Simulation summary

HCOOH* → COOH* + H* on EtCp-precovered Rh(111) (1.9 EtCp/nm²) (1.57 nm² cell) was studied in r²SCAN+rVV10//rev-vdW-DF2 (remark: the same calculation in rev-vdW-DF2 missed its lab check on clean surfaces' barriers; the slab's lower magnetic state isn't used; the clean surface's cell may differ in width; the clean surface's value is doubtful), where its ΔE_TS relative to the clean surface (gas-phase reference for both) equals 0.09 eV.
the reaction CH3CH2I* → CH3CHI* + H* on Ru(0001) precovered with 11.8 F per nm² (1.02 nm² cell) was studied in RPBE//rev-vdW-DF2 (remark: the barrier may be far too high, as the path may not begin at the reactant's lowest pose; the clean surface's value is doubtful), where its ΔE_TS relative to the clean surface (gas-phase reference for both) equals 2.34 eV.